Compound, System, Functional, Remark, Result
"antipolar Pbca phase of ZrO₂ with 6.25% of the cations replaced by Y, another 3.12% by Si and 1.56% of the O atoms removed for charge compensation", "stress-free, one quasi-random Zr29Y2SiO63 cell", LDA, not checked against measurements, shortest pseudocubic lattice parameter 5.002 Å; intermediate pseudocubic lattice constant 5.045 Å; longest pseudocubic axis 5.201 Å
the gas-phase dissociation WOF4(NHMe2) → WOF3(NHMe2) + F, -, B2GP-PLYP-D3(BJ)//ωB97X-D3(BJ), not checked against measurements, ΔE_diss(0 K) 5.02 eV
gas-phase reaction Hf(NiPr2)(OMe)3 → Hf(NHiPr)(OMe)3 + propene, -, CCSD(T)//PBE0-D3(BJ), not checked against measurements, "enthalpy of activation, ΔH‡, at T = 298 K for one step 281.3 kJ mol⁻¹"
Be-doped rock-salt MgO (5 Be replacing Mg in 16 formula units), "lowest arrangement found, stress-free, space group P1, pseudocubic axes a ≤ b ≤ c", PBEsol, the same calculation in PBEsol on the r2SCAN+rVV10 structure missed its lab check; the rock-salt cell is probably only metastable, high-frequency dielectric constant along a 3.18; ε∞ (E ∥ b) 3.18; ε∞ along c 3.17
"disordered RuO2 layer on Ru(0001), with 3.8 OH per nm² (a model of ruthenium's native oxide)", "reaction HfCl4 → HfCl3* + Cl* at a full inhibitor layer of aniline (bound by aniline + OH* → C6H6N* + H2O; 3.8 per nm²), 1.57 nm² cell", r2SCAN+rVV10, not checked against measurements; one patch of a glass that a learned potential made; the top may be a constrained point on the way into the layer, "ETS relative to the separated reactants 0.52 eV; change in transition-state energy on inhibition, inhibited minus uninhibited, most favourable site on each surface 2.72 eV"
gas-phase dissociative ionization e⁻ + Te(tBu)F → TeF + tBu⁺ + 2 e⁻, -, PBE0-D3(BJ)//ωB97X-D3(BJ), not checked against measurements, thermodynamic energy threshold E_thr at 0 K 8.78 eV
"N₂H₄ on the unhydroxylated, clean rutile TiO₂(110) slab", "coverage 0.87 per nm², intact", r2SCAN+rVV10, depends on the slab's thickness, adsorbate binding energy Eb (more negative = stronger binding) -1.98 eV
Co(CO)₃(NO) adsorbed on the fluorinated m-HfO₂(1̄11) surface with a surface F density of 18.3 nm⁻², "coverage 0.76 per nm², intact", r2SCAN+rVV10, "the surface is metastable, as it has a lower form", "E_def,surf 0.01 eV; ΔE_def of the adsorbate 0.00 eV; interaction energy of the deformed adsorbate and surface -0.60 eV; nonlocal dispersion component of E_ads -0.38 eV"
the reaction MoH2(EtCp)2(g) + 14 HCOOH(g) → Mo(s) + 28 CO(g) + 24 H2(g), -, optB88-vdW//rev-vdW-DF2, "this method missed its lab check, putting depositions too far uphill", ΔE_elec of reaction 33.06 eV; Gibbs free energy of reaction at 200 °C and 1 bar partial pressure of each gas 2.47 eV; Gibbs free energy of reaction at 300 °C and 1 bar partial pressure of each gas -2.64 eV; Gibbs free energy of reaction at 400 °C and 1 bar partial pressure of each gas -7.79 eV
Cu at the Σ11 (113)[11̄0] STGB in fcc Ir, "substituting for Ir, 8.16 solute atoms per nm²", r2SCAN + Landauer transport, this method missed its lab check on pure metals' clean boundaries; may not be converged, excess specific resistance relative to the clean boundary 0.259 fΩ m²; ASR (area-specific resistance) 0.543 fΩ m²; average electron reflection coefficient 52.5 %; Landauer conductance per unit area 0.9671 ×10¹⁵ S/m²
reaction Ti(NH3)(Cp)* → Ti(NH2)(Cp)* + H* on N/Ti-terminated TiN(100), -, optB88-vdW//rev-vdW-DF2, this method puts whole depositions too far uphill, reaction energy at infinite separation of the adsorbed species -0.83 eV
surface decomposition of SiH₂Br* to SiH₂* + Br* on the Si termination of tetragonal-phase MoSi₂(112), -, harmonic transition-state theory on rev-vdW-DF2, this method missed its lab check on barriers, log₁₀ of the forward rate constant kf (s⁻¹) at 200 °C 7.5; log₁₀ of the forward rate constant kf (s⁻¹) at 300 °C 8.4; log₁₀ of the forward rate constant kf (s⁻¹) at 400 °C 9.0; base-10 logarithm of the per-site reverse rate constant in s⁻¹ at 300 °C and unit coverages 4.1
dissociation of adsorbed RuH₂(PF₃)₃ into adsorbed RuH₂(PF₃)₂ and PF₃ on the Al-terminated RuAl(100) surface, -, rev-vdW-DF2, this method missed its lab check, barrier height from the adsorbed reactant to the transition state 0.38 eV
amorphous In-Ga-Zn oxide (In:Ga:Zn = 4:2:3), "O atom (bonded to 1 In, 1 Ga and 2 Zn; 2.70 Å from the defect) at interstitial H (charge -1; as H on metal; nearest metals In at 1.8 Å, In at 2.2 Å, Zn at 2.4 Å, In at 2.5 Å and In at 3.1 Å)", r2SCAN, "not checked against measurements; a learned potential made the glass; usually not the lowest form at this charge; without the cell's charged background, about 0.2 eV higher per unit of positive charge; with the core hole its sign may differ", "O 1s binding energy shift in the initial-state approximation, relative to the O mean in the pristine film 0.47 eV; initial-state O 1s core-level binding energy shift relative to the same atom in the defect-free structure -0.17 eV"
wurtzite AlN co-doped with Ca (12.5% of cation sites) and Ge (12.5% of cation sites), "stress-free, one quasi-random Al36Ca6Ge6N48 cell, single domain", HSE06, not checked against measurements, "33 component of the piezoelectric stress tensor e 1.33 C m⁻²; 31 component of the piezoelectric stress tensor e -0.53 C m⁻²; 15 component of the piezoelectric stress tensor e -0.35 C m⁻²; effective piezoelectric stress coefficient e31,f of a clamped film -0.98 C m⁻²"
gaseous GaCl3(NHMe2), name: trichloro(dimethylamine)gallium, B2GP-PLYP-D3(BJ)//ωB97X-D3(BJ), not checked against measurements, first vertical ionization energy 10.71 eV; adiabatic ionization energy (cation is a weakly bound complex of fragments) 9.44 eV; adiabatic electron affinity (AEA) 0.48 eV; VDE of the anion 2.32 eV